We ran r2SCAN on V3Te (space group Pm-3n) and found that its mean atomic volume is 14.6 A^3/atom. We ran r2SCAN on Ti3NiAl2N (space group Fd-3m) and found that its r2SCAN resistivity of a square wire of width 8 nm at 300 K, including any spin-orbit correction is 124.8 μΩ cm, its Drude relaxation time at 300 K (r2SCAN, with any spin-orbit correction) is 27.4 fs, its electron-phonon resistivity at 77 K in the Ziman approximation is 5.34 μΩ cm, its plasma frequency (r2SCAN, with any SOC correction) is 1.60 eV, its d ln ρ<sub>e</sub>-ph/dT at T = 300 K (r2SCAN, SOC-corrected where applicable) is 0.426 % per K and its resistivity anisotropy ρ<sub>max</sub>/ρ<sub>min</sub> (r2SCAN, with any spin-orbit correction) is 1.00. When BiO<sub>2</sub>Rb (space group C2/c) is calculated with r2SCAN+rVV10, the density ρ is 6.62 g/cm³, the E<sub>hull</sub> (compound itself excluded from the hull) is -26 meV/atom and the cohesion energy is 3.78 eV per atom. We ran r2SCAN+rVV10 on Ga<sub>3</sub>NO<sub>3</sub> (space group R-3m) and found that its calculated Kane energy at the minimum direct band gap is 0.00 eV. We ran Boltzmann equation in r2SCAN+rVV10 on As<sub>4</sub>GeHgIn<sub>2</sub> (space group I-42m) and found that its ratio of coherence conductivity κ<sub>c</sub> to total lattice thermal conductivity κ<sub>L</sub> at 300 K (BTE with the r2SCAN functional) is 2.03 % and its mean ratio of phonon line width to phonon frequency at 300 K (DFT-BTE, r2SCAN) is 1.44 %. When Bi<sub>3</sub>Sc<sub>4</sub>Se (space group Cmmm) is calculated with r2SCAN+rVV10, the mean atomic volume is 25.1 A^3/atom. We ran r2SCAN on strontium selenate (SrSeO<sub>4</sub>) (space group I4<sub>1</sub>/a) and found that its density ρ is 4.59 g/cm³, its E<sub>hull</sub> (compound itself excluded from the hull) is 9 meV/atom and its cohesion energy is 4.46 eV per atom. Measurements on SrSeO4 (orthorhombic) find a density of 4.25 g/cm³ (298 K). We ran Boltzmann equation in r2SCAN+rVV10 on orthorhombic palladium disulfide and found that its ratio of coherence conductivity κ<sub>c</sub> to total lattice thermal conductivity κ<sub>L</sub> at 300 K (BTE with the r2SCAN functional) is 0.26 %, its κ<sub>ph</sub> anisotropy ratio (max/min, 300 K, r2SCAN-BTE) is 11.62, its vdW-corrected r2SCAN phonon thermal conductivity κ<sub>ph</sub> in the direction of poorest heat conduction at 300 K is 2.957 W/m·K, its r2SCAN+vdW average phonon linewidth-to-frequency ratio at 300 K is 0.6 % and its average lattice thermal conductivity at 300 K from the Boltzmann transport equation with r2SCAN is 22.51 W/m·K.